Calculated properties

compound & symmetry & case & theory & result \\
\hline
RhNb & P2/m & - & GGA-PBEsol & softest optical mode frequency at q = 0 (negative if unstable) 82.88 cm⁻¹ \\
In2Al2As3Bi & Amm2 & - & GGA-PBEsol & softest optical mode frequency at q = 0 (negative if unstable) 15.39 cm⁻¹; mean κ$_{lat}$ (T = 300 K) 7.078 W/mK; Tr(κ$_L$)/3 at 300 K with zero isotopic mass variance 7.084 W/mK \\
Lu$_2$SrS$_2$H$_4$ & I4/mmm & - & PBEsol+D3(BJ)+SOC & softest optical mode frequency at q = 0 (negative if unstable) 73.41 cm⁻¹ \\
In4NP2Bi & P3m1 & - & r2SCAN meta-GGA & softest optical mode frequency at q = 0 (negative if unstable) 22.76 cm⁻¹ \\
Cd5MgS4Te2 & P3m1 & - & r2SCAN meta-GGA & softest optical mode frequency at q = 0 (negative if unstable) 20.26 cm⁻¹ \\
In3Ga & Pm-3m & - & BEEF-vdW & softest optical mode frequency at q = 0 (negative if unstable) 50.04 cm⁻¹ \\
In2C3N6 & C2/m & -3% uniaxial strain along [100] & r2SCAN meta-GGA & softest optical mode frequency at q = 0 (negative if unstable) 90.45 cm⁻¹ \\
Zn3SeTe2 & I-4m2 & - & DFT-LDA & softest optical mode frequency at q = 0 (negative if unstable) 42.32 cm⁻¹ \\